{"compound": "La2Rh2Ir3B4", "space_group": "Fmmm", "method": "r2SCAN meta-GGA", "real part of the dielectric function at 633 nm": 6.0, "optical dielectric constant (imaginary part, 633 nm)": 24}
{"compound": "orthorhombic Ga1 Sb2 Sm1", "space_group": "C222_1", "method": "r2SCAN+rVV10", "real part of the dielectric function at 633 nm": 6.6, "optical dielectric constant (imaginary part, 633 nm)": 17}
{"compound": "orthorhombic B2 Cr1 Ti1", "space_group": "Amm2", "method": "r2SCAN meta-GGA", "real part of the dielectric function at 633 nm": 2.6, "optical dielectric constant (imaginary part, 633 nm)": 20}
{"compound": "hexagonal Al6 La1 Ni4", "space_group": "P-6m2", "method": "r2SCAN meta-GGA", "real part of the dielectric function at 633 nm": -4.1, "optical dielectric constant (imaginary part, 633 nm)": 20}
{"compound": "trigonal Cd2 O1 S1", "space_group": "P3m1", "method": "r2SCAN meta-GGA", "real part of the dielectric function at 633 nm": 5.3, "optical dielectric constant (imaginary part, 633 nm)": 1.7}
{"compound": "orthorhombic Ag1 Pt2 Y3", "space_group": "Cmmm", "method": "r2SCAN meta-GGA", "real part of the dielectric function at 633 nm": -3.6, "optical dielectric constant (imaginary part, 633 nm)": 8.8}
{"compound": "hexagonal Ag1 Au1 Mg6", "space_group": "P-6m2", "method": "r2SCAN meta-GGA", "real part of the dielectric function at 633 nm": -23, "optical dielectric constant (imaginary part, 633 nm)": 12}
{"compound": "orthorhombic Au6 La5 Sr1", "space_group": "Cmmm", "method": "r2SCAN meta-GGA", "real part of the dielectric function at 633 nm": -7.5, "optical dielectric constant (imaginary part, 633 nm)": 16}